Computed values

[HSE] monoclinic SnPb5O8 [P2/m, monoclinic] (remark: doubtful: it includes the strain energy of another functional's geometry): energy of mixing from Pb3O4 and Sn3O4 in the Pbam structure = -109.6 meV/atom